Calculated properties

GeHfTi2 [No. 63] by r²SCAN -> DOS at the Fermi level (SOC included) 0.70 per eV per atom
Hf3S4 [No. 65] by r²SCAN -> DOS at the Fermi level (SOC included) 0.41 per eV per atom, cohesive energy with SOC 5.89 eV atom⁻¹